Calculated properties

[r2SCAN+rVV10 shifted to the HSE06 gap] Cs4Sb2S5 (Cm): n (λ = 589 nm, E at 7° to a) = 2.02, refractive index approximately perpendicular to (001) at a wavelength of 589 nm = 2.15, nb(589 nm) = 2.17
[r2SCAN+rVV10] GaCr3Te6 (P3m1): DOS at the Fermi level (SOC included) = 0.20 per eV per atom
[r²SCAN] Cr2Ni9Rh (P4/mmm): Re(ε) at 633 nm = -9.5, ε″(633 nm) = 25
[r2SCAN+rVV10] Cu2HgSnTe2Se2 (C2): average net Bader charge per Cu atom = 0.32 e, average net Bader charge per Hg atom = 0.26 e, average net Bader charge per Sn atom = 0.97 e, average net Bader charge per Te atom = -0.32 e, average net Bader charge per Se atom = -0.62 e
[r²SCAN] Ba2MgGa4Al3 (P-4m2): closest Ga–Al contact distance = 2.65 Å, closest Mg–Ga contact distance = 2.75 Å, closest Ba–Al contact distance = 3.48 Å
[r2SCAN+rVV10] C14H13N2O6V (P-1): effective electron mass at 25° to the [101] direction = 22 m_0, effective electron mass at 11° to the [10−1] direction = 29 m_0
[r²SCAN] LaMgSn2 (I-42m) (remark: metallic, and in good metals electrons carry most of the heat): K/G = 1.54, longitudinal sound velocity = 4.21 km s⁻¹, transverse sound velocity = 2.48 km s⁻¹, vm = 2.75 km s⁻¹, characteristic Debye temperature Θ = 272 K, κ_min = 0.56 W/mK
[r2SCAN+U shifted to the HSE06 gap] PbCrSbO6 (P-31c): refractive index in the long-wavelength limit = 2.32, electronic part of the relative permittivity (εel) = 5.38, n(589 nm) = 2.51, birefringence in the long-wavelength limit = 0.090, birefringence value (Δn) at λ = 589 nm = 0.016, direct absorption onset at α = 1 μm⁻¹ = 1.60 eV